Computed values

Q: What does PBEsol on HSE06 geometries give for a defect pair of Y on the Al site and Mg on the Al site in α-aluminum oxide [R-3c] (charge +2, spin 3/2, about C1 symmetry, nucleus: Mg with 5 O at 1.89 to 2.41 Å, part of the defect, 2.52 Å from the atom with the most spin)?
A: The quadrupole coupling eQVzz/h of ²⁵Mg is 15.0 MHz and the net spin on the atom (in its Voronoi cell) is 0.002 electrons.

Q: What does r²SCAN ΔSCF on r²SCAN+rVV10 geometries give for a C atom (in C2H6N; bonded to 3 H and N; one of 2 alike) of the adsorbed product of the step ZrCp(NMe2)3 → Zr(C5H5)(NMe2)2* + NMe2* on clean wurtzite ZnO(10-10) (coverage 0.75 per nm²) (remark: its lab check passed, but had no case like this; the product may have lower forms)?
A: The core-level C 1s binding energy (from the vacuum level of the adsorbate-free surface, calibrated to one measured line) is 290.11 eV.